{"compound": "gas-phase reaction MoO2Br2 + Si(OOH)(OSiH3)3 → MoO(OOSi(OSiH3)3)(OH)Br2", "system": "second reactant: a molecular model of a hydroperoxide; surface modeled: silica", "method": "PBE0-D3(BJ)//ωB97X-D3(BJ)", "remark": "not checked against measurements; the new group bends back onto the metal, which a surface may not allow", "enthalpy change of the reaction at 298 K [kJ/mol]": -25.8}
{"compound": "gaseous OsCp⁺", "system": "singlet, cation of: (cyclopentadienyl)osmium", "method": "ωB97X-D3(BJ)", "osmium–carbon distance (centre to ligand) [Å]": 2.098}
{"compound": "reaction Pt(MeCp)(CH3)3* + O* → Pt(MeCp)(CH2)(CH3)2* + OH* on Pt(111)", "method": "r2SCAN+rVV10//rev-vdW-DF2", "remark": "the same calculation in rev-vdW-DF2 missed its lab check", "activation energy relative to the separately adsorbed reactants [eV]": 1.58}
{"compound": "SiH₂OC(CH₃)(CHC(CH₃)(O))(a) fragmentation to acac(a) + SiH₂(a) on (110)-oriented CsCl-type RuSi with Ru and Si in the terminating layer", "system": "acac: acetylacetonate", "method": "r2SCAN+rVV10//rev-vdW-DF2", "remark": "the same calculation in rev-vdW-DF2 missed its lab check", "activation energy from the adsorbed reactant [eV]": 1.13}
{"compound": "H-covered Si(100) at 3.4 H atoms/nm², starting from the clean p(2×2) buckled-dimer surface", "system": "reaction H(g) → H(surface), surface unit cell of 1.18 nm²", "method": "RPBE//r2SCAN+rVV10", "remark": "r2SCAN+rVV10 missed its lab check on metals", "mean reaction energy between zero coverage and this coverage [eV]": -3.15}
{"compound": "single Rh atom adsorbed on monolayer MoTe₂", "system": "unreacted with the surface", "method": "rev-vdW-DF2", "remark": "the same calculation in r2SCAN+rVV10 missed its lab check", "adatom binding energy Eb, free-atom reference (positive = bound) [eV]": 3.37}
{"compound": "O at the Σ13 (510)[001] symmetric tilt grain boundary in fcc Cu", "system": "one solute atom per 0.98 nm²", "method": "RPBE", "remark": "only its sign in r2SCAN was checked against measurements", "free-surface minus interface segregation energy per solute atom (Rice-Wang, negative = embrittling), with the solute at its as-cleaved surface site [eV]": -0.89}
{"compound": "adsorbed CH₃CHCHC on Ni–Si-terminated NiSi(010) (lattice constants ordered b < a < c)", "method": "optB88-vdW//rev-vdW-DF2", "remark": "the same calculation in rev-vdW-DF2 missed its lab check", "ΔEf [CH₄(g)/H₂(g) reference] [eV]": 2.96}
{"compound": "SiH₄* dissociation to SiH₃* + H* on Cl/Mo(110) with 8.9 Cl atoms/nm²", "system": "1.12 nm² surface supercell", "method": "harmonic transition-state theory on r2SCAN+rVV10//rev-vdW-DF2", "remark": "the same calculation in rev-vdW-DF2 missed its lab check on clean surfaces' barriers; the layer rearranges into a higher form than its reference, and a lower one may exist; the barrier may be far too high, as the top wasn't joined to the reactant; getting through the layer probably has a higher barrier; no saddle, as the path falls straight to the products", "log10(k_rev/s⁻¹) at 300 °C, per site at unit coverages": 10.4, "log10 γ (reaction probability per gas-phase collision with the surface, no blocking by the layer, 300 °C)": -3.4}
{"compound": "S replacing N at the 180° (112̄0) DW in wurtzite-phase AlN", "system": "(11-20) armchair IDB, defect in the +1 charge state, 107 Å² of wall per defect, wall constrained to stay flat while moving", "method": "LDA on r2SCAN+rVV10 geometries", "remark": "not checked against measurements; uncorrected for its images' field, which can attract the wall", "barrier to the wall stepping through the defect in the more favorable direction [eV]": 1.900, "Ea for the wall step through the defect, harder direction [eV]": 1.900, "Ea for domain-wall motion past the defect (overall, easy direction) [eV]": 2.209, "overall energy barrier for the domain wall to pass the defect, harder direction [eV]": 2.209}
{"compound": "an O vacancy in amorphous InGaZnO4 of low density (5.24 g/cm³)", "system": "168-atom sample no. 8, Fermi level at the conduction band minimum, against ½O2", "method": "HISS", "remark": "a learned potential made the glass; not checked against measurements; corrected for the glass's own relaxation", "formation energy of the energetically most favourable site, charge 0 [eV]": 3.16}
{"compound": "a-Al₂O₃ with a surface OH coverage of 7.2 per nm²", "system": "reaction O-H* + Mo(NMe2)4 → O-Mo(NMe2)3* + HNMe2 (Mo(NMe2)4 = tetrakis(dimethylamido)molybdenum) at a full inhibitor layer of acetylacetone (enol) (bound by Hacac + OH* → C5H7O2* + H2O; 3.6 per nm²), 1.11 nm² supercell, gas pressure 10 Pa", "method": "transition-state theory on rev-vdW-DF2//r2SCAN+rVV10", "remark": "not checked against measurements; a surface atom is drawn up, over an unknown barrier; an unconfirmed saddle; one patch of a glass that a learned potential made; the slab has a lower form; with estimated vibrations", "log10 of the net rate per site in s⁻¹ at 150 °C, for this reaction in the absence of competing ones": -36.9, "log10 of the net rate per site in s⁻¹ at 250 °C, for this reaction in the absence of competing ones": -30.9, "log10 of the net rate per site in s⁻¹ at 350 °C, for this reaction in the absence of competing ones": -26.8}
{"compound": "dissociative attachment of a free electron to TaCl₃I (gas phase, products TaCl₂I⁻ and Cl)", "method": "ωB97M-V//ωB97X-D3(BJ)", "remark": "not checked against measurements", "minimum energy thermochemically required for the reaction at 0 K [eV]": 2.79}
{"compound": "free-standing (111) slab of polar orthorhombic (Pca21) Hf₀.₅Zr₀.₅O₂ with 5 cation layers", "system": "polar axis along c, alternating Hf/Zr layers, 4 extra O per 45 Å² on each face, bound as peroxide", "method": "r2SCAN+rVV10", "remark": "not checked against measurements; includes the effect of the field from its faces' net charge", "surface excess energy per unit area relative to the parent crystal and gaseous O₂ at 0 K, averaged over both sides [J/m2]": 2.319, "energy with respect to the bulk monoclinic (P21/c) phase and isolated O₂ at 0 K [meV per cation]": 695.7, "reaction energy per O added to the bare film as a peroxide from O₂ (negative if favourable) [eV]": 0.465}
{"compound": "dissociation of adsorbed Al(Me-amd)(CH₃) into adsorbed Al(CH₃) and adsorbed Me-amd on the Al/Rh-terminated (110) surface of RhAl", "system": "Me-amd: N,N'-dimethylacetamidinate", "method": "rev-vdW-DF2", "Al-N bond length in the transition state (breaking bond) [Å]": 2.85, "magnitude of the TS imaginary frequency with the slab atoms held fixed [cm^-1]": 52, "net atomic Bader charges summed over the adsorbate in the transition state [e]": 0.17, "ZPE(TS) − ZPE(reactant state) [eV]": 0.00}
{"compound": "gas-phase dissociative ionization e⁻ + AlMe3 → AlMe2⁺ + CH3 + 2 e⁻", "method": "B2GP-PLYP-D3(BJ)//ωB97X-D3(BJ)", "remark": "not checked against measurements", "minimum energy thermochemically required for the reaction at 0 K [eV]": 9.55}